DFT results

Within HSE06-D3(BJ)//r2SCAN+rVV10, the etch step (*O)3Si(CH3) + HF(g) + HF(g) → (*O)2SiF(CH3) + *OH + HF(g) (HF breaking the Si-O back bond, with a second HF as the proton's relay) on amorphous SiO2 with 4.1 × 10¹⁴ Si-CH3 groups/cm² (at the silicon atom originally bound to oxygen at 1.61, 1.64 and 1.66 Å and to carbon at 1.84 Å, with the 1.66 Å bond being cleaved, 1.45 nm² slab model) (remark: not checked against measurements; a better way to the gas may need less; may include the release of crowding strain; one patch of a glass that a learned potential made; one site of one small amorphous model) is found to have an energy required to desorb the volatile reaction product of 0.33 eV. The etch step (*N)2(*NH)SiF + HF(g) + H2O(g) → (*N)(*NH)SiF2 + *NH + H2O(g) (HF breaking the Si-N back bond (to *N), with H2O as the proton's relay) on amorphous Si3N4 with 4.3 NH2 and 4.3 NH per nm² (at the Si that starts bonded to F at 1.61, N at 1.70, N at 1.78 and N at 1.82 Å, whose 1.78 Å bond breaks, 1.16 nm² cell) was studied in rev-vdW-DF2//r2SCAN+rVV10 (remark: not checked against measurements; a better way to the gas may need less; its edge-sharing tetrahedra may be unusually reactive; one patch of a glass that a learned potential made; one site of one small amorphous model; the surface is metastable, as it has a lower form), where its energy required to desorb the volatile reaction product equals 0.53 eV. Within ωB97M-V//r2SCAN+rVV10, the reaction O-H* + Hf(NEtMe)4 → O-Hf(NEtMe)3* + HNEtMe (first ligand exchange) on hydroxylated α-Al2O3 substrate, (0001) face, bridging OH site density 15.3 nm⁻² (1.37 nm² supercell) (remark: not checked against measurements; includes a rearrangement after desorption; other bonds change too) is found to have an E_des (product) of -1.11 eV. Within r2SCAN+rVV10, the etch step *HfF5 + *O + HF(g) + HF(g) → *HfF5-F + *O-H + HF(g) (HF splitting its H-F bond over HfF5 and O, with a second HF as the proton's relay) on F-covered amorphous HfO2 (6.7 F atoms/nm²) (at a site where one Hf atom starts bonded to F at 1.89, F at 2.06, F at 2.09, F at 2.15, F at 2.16, O at 1.96 Å, 1.19 nm² cell) (remark: not checked against measurements; a better way to the gas may need less; one patch of a glass that a learned potential made; one site of one small amorphous model; the surface is metastable, as it has a lower form) is found to have a reaction energy of the product desorption step of 0.94 eV. The reaction H* + H* → H2(g) (recombinative desorption) at an adatom and the nearest rest atom (Ge-H and Ge-H) on otherwise bare Si(111) (2×2) adatom surface (1.54 nm² supercell) was studied in HSE06-D3(BJ)//r2SCAN+rVV10 (remark: not checked against measurements; includes a rearrangement after desorption), where its E_des (product) equals -0.20 eV. The etch step *Ru + *OH + HCl(g) → *Ru-Cl + H2O(g) (HCl turning OH into H2O; once the site has reacted with 1 HCl) on Ru(0001), with a quarter layer of O in hcp hollows (2×2) (1.01 nm² supercell) was studied in RPBE//r2SCAN+rVV10 (remark: not checked against measurements; a better way to the gas may need less), where its reaction energy of the product desorption step equals -0.17 eV. The etch step (*Ge)GeF3 + HF(g) → *GeH + GeF4(g) (HF breaking the last Ge-Ge back bond; once the site has reacted with 2 HF) on slab of Ge(111) whose top-layer atoms are each capped with one H (cell area 1.25 nm²) was studied in HSE06-D3(BJ)//r2SCAN+rVV10 with a ωB97M-V cluster correction (remark: not checked against measurements; a better way to the gas may need less; may include the relief of strain in an etched pit; other bonds change too; the product probably lies well above its usual form), where its energy required to desorb the volatile reaction product equals 0.33 eV. Within RPBE//r2SCAN+rVV10, the ligand transfer F* + SiHCl(CH3)2 → Cl* + SiHF(CH3)2, which hands Cl to a top Zr atom (originally bonded to 5 F and 3 O) on fluorinated m-ZrO2(-111) with 18.0 F/nm² (1.33 nm² supercell) (remark: not checked against measurements; includes a rearrangement after desorption; the ligand ends on another atom; the starting site has a lower form; the surface is metastable, as it has a lower form) is found to have a reaction energy of the product desorption step of -1.56 eV.